DFT results

Task: estimate the r2SCAN result for substitutional S on a Si site at the C54 TiSi<sub>2</sub>(001)/N-terminated wurtzite AlN(000-1) coincidence interface (substituting on the most open Si site, one solute atom per 0.79 nm², matched at 4:9 surface cells, rotated by 0.1°, AlN strained by 2.5% and 1.9%, with a the shortest axis and c the longest) (remark: not checked against measurements; an idealized interface, with no sites tried inside the AlN).
Answer: bulk-to-segregation-site energy difference for the solute, substitutional in bulk TiSi<sub>2</sub> as reference (negative = exothermic segregation) -0.17 eV

Task: estimate the r2SCAN + T-matrix and Boltzmann transport result for the S<sub>Sb</sub> defect in zincblende gallium antimonide (charge +1, no free-carrier scattering, 1e20 defects/cm³) (remark: this method missed its lab check on dopants that give free carriers; the defect's scattering is probably a little low).
Answer: lattice thermal conductivity at 300 K with defect scattering from force-constant changes only 29.2 W/mK

Q: What does transition-state theory on rev-vdW-DF2 give for a single Pb adatom on unpassivated Ti-terminated TiN(111) (remark: the same calculation in r2SCAN+rVV10 missed its lab check on barriers; the search for paths was incomplete; a saddle lies slightly off the traced path; the program warned about an electronic state)?
A: The Γ<sub>hop</sub> per path in the easiest direction at 25 °C is 4.5e+10 s⁻¹.

Q: What does HSE06 on r2SCAN geometries give for an O atom (bonded to 2 Ga and 2 Zn; to 2 Ga and 1 Zn without the defect; 3.54 Å from the defect) at an O vacancy holding two H (charge +2; as one H on metal and a hydroxyl; the missing O was bonded to 2 Ga and 1 Zn; nearest metals Ga at 1.9 Å, Ga at 1.9 Å, Ga at 3.5 Å, Zn at 3.8 Å and Ga at 3.8 Å) in gallium zinc oxide (amorphous, 1 Ga per 1 Zn) (remark: such values missed their lab check; a learned potential made the glass; includes a lasting rearrangement of the glass)?
A: The C_Q (e²qQ/h) of ¹⁷O is 5.02 MHz.